Simulation summary

Task: estimate the GGA-PBEsol result for the Ta-Ru-Al compound TaRuAl (#63).
Answer: lowest zone-centre optic mode frequency (negative when imaginary) 106.6 cm^-1, e-ph coupling constant 0.592 and electronic mean free path at T = 300 K 5.201 nm